First-principles data

[DD-RSH-CAM] Zn₂SeS (P4̄m2): calculated band gap by DD-RSH-CAM = 3.38 eV